Calculated properties

orthorhombic ScCuBaTe2S (space group Cmcm) by r²SCAN+rVV10 -> elastic tensor component C11 100 GPa, elastic tensor component C12 33.5 GPa, elastic tensor component C13 26.7 GPa, elastic tensor component C22 79.4 GPa, elastic tensor component C23 37.6 GPa, elastic tensor component C33 112 GPa
monoclinic Pu2Tl3Br8 (space group C2/m) by r²SCAN+U -> volume per atom 39 Å3/atom
cubic double perovskite WMnSr2O6 (space group Fm-3m) by r²SCAN+U -> Mn 3d orbital occupancy per atom 5.2, band center ε_3d − E_VBM of occupied Mn states -2.23 eV, W 5d orbital occupancy per atom 3.0, band center ε_5d − E_VBM of occupied W states -5.96 eV, O 2p orbital occupancy per atom 5.1, band center ε_2p − E_VBM of occupied O states -3.92 eV
KBeSbSe3 (space group P21/m) by r²SCAN+rVV10 shifted to the HSE06 gap -> refractive index n (λ → ∞) 2.68, ion-clamped dielectric constant 7.17, refractive index at 589 nm 3.11, optical anisotropy Δn in the long-wavelength limit 0.459, birefringence (λ = 589 nm) 0.825, direct absorption onset at α = 1 μm⁻¹ 2.27 eV
cubic WMgEuSrO6 (space group F-43m) by r2SCAN -> Eu 5d orbital occupancy per atom 0.8, band center ε_5d − E_VBM of occupied Eu states -5.62 eV, Eu 4f orbital occupancy per atom 6.9, band center ε_4f − E_VBM of occupied Eu states -0.10 eV, W 5d orbital occupancy per atom 3.1, band center ε_5d − E_VBM of occupied W states -7.31 eV
orthorhombic CuPSe (space group Pnma) by r2SCAN -> lightness in the CIE L*a*b* color space 67, CIELAB a* -4, CIE 1976 b* coordinate -2, chroma in the CIE L*a*b* colour space 5
orthorhombic Sn2TiCuSe5 (space group Cmc2_1) by HSE06 -> computed band gap in the presence of spin-orbit coupling 0.00 eV
monoclinic InPd2Y2 (space group C2/c) by r2SCAN -> imaginary part of the dielectric constant due to interband transitions at 0.5 eV 73, imaginary part of the dielectric constant due to interband transitions at 0.75 eV 51, imaginary part of the dielectric constant due to interband transitions at 1 eV 38, imaginary part of the dielectric constant due to interband transitions at 1.25 eV 31, imaginary part of the dielectric constant due to interband transitions at 1.5 eV 24, imaginary part of the dielectric constant due to interband transitions at 2 eV 13
orthorhombic AuRbSe (space group Pmma) by r²SCAN+rVV10 -> hole effective mass along a 0.16 mₑ, c-axis hole mass mh,c 1.2 mₑ
cubic TiBa2PoO6 (space group Fm-3m) by r²SCAN shifted to the HSE06 gap+SOC -> direct absorption onset at α = 10 μm⁻¹ 3.27 eV, direct absorption coefficient at 589 nm 0.00 per μm, maximum theoretical PV efficiency for a 0.5-micrometer-thick absorber (direct absorption only) 7.0 %
cubic SnRhMgSc (space group F-43m) by r2SCAN -> me* 0.88 mₑ
orthorhombic NiSc (space group Pnma) by r2SCAN -> mean Sc Bader volume 11.5 Å3, mean Ni Bader volume 21.1 Å3
C14H20N2O3S (space group P-1) by r²SCAN+SOC -> valence-band spin splitting Δv 0.00 meV, α (VB spin splitting) 0.00 eV Å, conduction band spin-splitting energy 0.00 meV, coefficient α of the linear-in-k spin splitting in the conduction band 0.00 eV Å
monoclinic VTi2Na3Te6 (space group C2/m) by r²SCAN+rVV10 -> net magnetization 0.3 μB/atom
NbRu (space group P4/mmm) by r2SCAN -> bare plasma frequency ωpl 6.58 eV, RMS Fermi velocity 4.78 ×10⁵ m/s, ρλ 5.90 ×10⁻¹⁶ Ω m², lowest Drude plasma frequency 6.31 eV, Drude plasma energy (maximum over directions) 7.10 eV, product of bulk resistivity and mean free path (ρ0λ) along the optimal axis 5.33 ×10⁻¹⁶ Ω m²
monoclinic UGdLi4O6 (space group C2) by r²SCAN+U -> hull distance 87 meV atom⁻¹, density ρ 6.16 g/cm³
orthorhombic Ga3Rh2Y (space group Cmcm) by r2SCAN -> reflectivity (450 nm) 40 %, reflectivity (550 nm) 49 %, reflectivity (633 nm) 61 %, reflectivity (650 nm) 60 %
tetragonal Pt3RuSc4 (space group I4/mmm) by r2SCAN -> maximum ρλ over the transport axes 15.4 ×10⁻¹⁶ Ω m²
rhombohedral IrLa2Br (space group R-3m) by r²SCAN+rVV10 -> density of states at the Fermi level 0.33 per eV per atom
rhombohedral VHTeSe (space group R3m) by r²SCAN+rVV10 -> electron DOS effective mass 2.7 mₑ, conduction band effective density of states Nc at 300 K 1.1e+20 cm⁻³, splitting between the lowest and second-lowest conduction bands 0.57 eV, effective hole mass 1.4 mₑ, effective hole mass for density of states calculations 3.0 mₑ, Nv at 300 K 1.3e+20 cm⁻³
tetragonal Al3CuNd (space group I4mm) by r2SCAN -> average interband ε₂ between 800 and 2500 nm 34
Sc2SnSe4 (space group C2/m) by HSE06 -> computed band gap 0.6 eV
rhombohedral CoAgTe2 (space group R-3m) by HSE06 -> computed band gap 0.0 eV
monoclinic ordered Ba0.25Sr1.75CuCoO6 (space group Cm) by r²SCAN+U -> net magnetization 0.3 μB/atom